formula  case  method  mean titanium-oxygen bond length to the surface before the kick [Å]  q_Bader of the kicked Ti (before the kick) [e]  mean Bader charge on the bonded O neighbors before the kick [e]
initially clean TiN(100) in which N is replaced by 2 O, 8.4 per square nanometre  recoil ejection of Ti from the surface, kick along the outward normal to the Ti atom, which has 4 Ti-O bonds to the surface and lies 0.61 Å below the highest atom, 0.71 nm² cell at 0 K  DFT (r2SCAN)  1.84  2.14  -1.16